Calculated properties

| Crystal | Symmetry | System | Method | Remark | Result | measured |
|---|---|---|---|---|---|---|
| Re2WCN | R3m | - | r²SCAN | - | formation energy -0.08 eV per atom | - |
| Mo4O11 | Pc | - | r2SCAN+U | - | formation energy -1.91 eV per atom | Mo4O11 (phase not stated): formation enthalpy = -2807 kJ/mol |
| Ti8CaNa7Te16 | P-3m1 | - | r²SCAN | - | calculated band gap 0.00 eV | - |
| Fe32AsSe8S23 | Cm | - | r²SCAN | - | magnetic moment 0.00 μB per atom | - |
| IrNiMoSi2 | Pm | - | r²SCAN | the magnetic order is undecided | largest atomic moment 0.16 μB; magnetisation 0.00 T; size of the spin polarisation at Fermi level 0.00 %; lead of parallel spins over the best other order -2 meV per magnetic atom | - |
| RbBC8 | Ama2 | - | r2SCAN+rVV10 | - | magnetic moment 0.00 μB per atom | - |
| Ir2CoFe3 | Cmmm | - | r²SCAN | - | magnetic moment 2.12 μB per atom | - |
| AlMo4N5 | R3m | - | r²SCAN | - | formation energy -0.59 eV per atom | - |
| VNb2Mg2O8 | C2/c | - | r2SCAN+U | - | volume 11.2 Å³ per atom | - |
| Cu2Ge2Te3 | P1 | - | r2SCAN+rVV10 | - | formation energy -0.07 eV per atom | - |
| MgNaSb (001) | P4/nmm | - | r²SCAN | - | surface energy 0.25 J/m² | - |
| Mo3VLi2N6 | Cm | double counting: following, bands: r2scan, kelvin: 600 | r2SCAN+DMFT at 600 K | - | magnetic ions' share of the states at the poorer edge of the gap by DMFT, taken as 0 if there is no gap or a wide band sets it 0.00 % | - |
| Nb2RhO7 | P1 | - | r2SCAN+rVV10 | - | formation energy -2.22 eV per atom | - |
| Pr2Cd6O10 | P-1 | - | r²SCAN | - | formation energy -1.73 eV per atom | - |
| B4C (tetraboron carbide) | Cm | - | diffusion Monte Carlo on cohesion (with LDA's fixed nodes) | - | cohesive energy by diffusion Monte Carlo 6.51 eV per atom | B4C (R-3m): cohesive energy = 3020 kJ/mol |
| VOF (vanadium(III) oxyfluoride) | Cmmm | - | r2SCAN+U | - | largest atomic moment 1.46 μB; magnetisation 0.00 T; lead of parallel spins over the best other order -210 meV per magnetic atom | - |